optB86b-vdW gives a two-dimensional (2D) nanosheet of NbWS₂Se₂ in #8 (2 ML) (remark: doubtful) a work function of 5.95 eV.